Simulation summary

At the PBEsol+D3 level, AlGa₂InN₂P₂ [Pm] shows a formation enthalpy of -0.40 eV per atom.
At the r²SCAN-L level, Pb2ZrTaO6 [R3m] shows a mean atomic volume of 14.0 Å3/atom.
According to PBEsol, AlLaO₆W [P312] (remark: doubtful) has a hole effective mass (harmonic mean over directions) of 1.662 mₑ.
According to r2SCAN, AlGa₃PSb₃ [Cm] (-2% isotropic strain within the (010) plane) has a mean atomic volume of 25.9 Å3/atom.
According to PET-MAD-S 1.6 (machine-learned potential), Ag₂CaInS₄ [I-42m] has a Voigt–Reuss–Hill shear modulus of 16.02 GPa, a VRH Young's modulus of 43.81 GPa, an elastic constant C11 of 112.6 GPa, an elastic constant C12 of 58.17 GPa, an elastic constant C13 of 26.50 GPa and an elastic constant C33 of 73.11 GPa.
According to r²SCAN+rVV10, FeCo2PdN [P4/mmm] has a density of states N(E) averaged over approximately EF ± 0.2 eV of 0.562 states/eV per atom, a spin polarisation near the Fermi level of -74.49 % and a largest single-site spin moment (m_max) of 2.921 Bohr magnetons.
According to PBEsol, Ag3Cl2At [Imm2] (remark: doubtful: it relaxed to a cell whose proportions differ from the given one's by over 8%) has a hole effective mass (harmonic mean over directions) of 0.368 mₑ.
At the BEEF-vdW level, BrCl₃LiNa₃ [P4/mmm] shows a me* of 0.41 mₑ.
According to r2SCAN, AgPSr₂ [R-3m] (remark: doubtful) has a hole effective mass (harmonic mean over directions) of 2.925 mₑ.
According to r2SCAN, AlIn₂N₃ [P-3m1] (pressure: 9 GPa) (remark: without LO-TO splitting) has a highest Γ-point phonon frequency of 665 1/cm.
According to LDA, ordered Mg₀.₅Cd₀.₅O [I-42d] (remark: doubtful: it includes the strain energy of another functional's geometry) has a formation enthalpy of -2.04 eV per atom.
According to r2SCAN, FeGaPb [F-43m] (remark: not the ground state) has a magnetic moment of 0.81 μ_B/atom.